{"formula": "CdSe (10-10) (P63mc)/Na3P (0001) (P63/mmc) interface", "xc": "r2SCAN+rVV10 with HSE06 band edges", "valence offset (film less substrate) [eV]": -0.84, "conduction offset (film less substrate) [eV]": -0.54}